{"compound": "Y₈C₃NSe₄", "space_group": "R3̄m", "method": "LDA", "density of states within about 0.4 eV of the Fermi level [states/eV per atom]": 0.174}
{"compound": "Ta₃W₃S₆SbTe₅", "space_group": "Cm", "system": "dopant pair: middle", "method": "rVV10", "remark": "doubtful: the cells may differ in a second way, such as a distortion that only some of them made, so their differences needn't come from the stated change", "interaction energy of the pair (negative for attraction) [eV]": -0.624}
{"compound": "Te2As2Se", "system": "neutral Te-on-Se antisite in a sheet, 60-atom cell", "method": "LDA", "ionization potential [eV]": 5.01}
{"compound": "TaMo₆", "space_group": "R3̄m", "method": "vdW-DF2", "density of states within about 0.2 eV of the Fermi level [states/eV per atom]": 0.533}
{"compound": "Au₄Cu₄In", "space_group": "I4/m", "method": "PET-OMat-S (machine-learned potential)", "remark": "doubtful: it relaxed to a cell whose proportions differ from the given one's by over 8%", "formation energy [eV per atom]": -0.04}
{"compound": "CaNi₄Sb₂", "space_group": "P4₂/mnm", "method": "r2SCAN", "density of states within about 0.4 eV of the Fermi level [states/eV per atom]": 0.858}
{"compound": "HfTi₄MoN₆", "space_group": "C2/m", "system": "v_{N} (q = 0) center (next to 2 Hf and 4 Ti), 36-site supercell, all Δμ = 0 relative to the elemental phases", "method": "HSE06", "remark": "doubtful: it includes the strain energy of another functional's geometry", "formation energy [eV]": 2.79}
{"compound": "Mg2GeO4", "space_group": "Fd-3m", "system": "Fe substituting for Mg, 1 in 16", "method": "r2SCAN", "substitution energy [eV]": 3.51}
{"compound": "Pb₆Se₅Te", "space_group": "P3̄m1", "system": "Na_{Pb} center (site 1 of 3), 1 out of 18", "method": "PBEsol", "substitution energy [eV]": -0.57}
{"compound": "Sr₂Au₃Al₄Sb", "space_group": "P4̄m2", "system": "v_{Au} (q = 0) center (4-fold site), 30-site supercell, all Δμ = 0 relative to the elemental phases", "method": "MS1", "remark": "doubtful: it includes the strain energy of another functional's geometry", "formation energy [eV]": 1.24}
{"compound": "Y₃MnAlS₇", "space_group": "P6₃", "system": "As_{S} center (site 3 of 3), 1 out of 14", "method": "r2SCAN", "remark": "not the ground state", "lattice constant a [Å]": 9.706, "lattice constant c [Å]": 6.161, "mean distance from the doped site to its 5 nearest neighbours [Å]": 2.783, "change in volume per atom [%]": 0.333}
{"compound": "IrRh2Zn", "space_group": "I-4m2", "system": "(100) surface, 7.6 Å film", "method": "HSE06", "calculated band gap [eV]": 0.00}